Q: What does r2SCAN+rVV10 give for the reaction O-AlMe2* + H2O2 → O-AlMe(OMe)* + H2O (oxidant's insertion; following O-H* + AlMe3 → O-AlMe2* + CH4; the grafted Al is bonded to one O and one OH of the surface) on (101) face of α-cristobalite (SiO₂) bearing 4.9 single silanols (≡Si–OH) per square nanometre (1.63 nm² cell)?
A: The change in outward dipole moment per cell from the pre-reaction to the post-reaction surface (any gaseous product removed) is 0.05 e Å.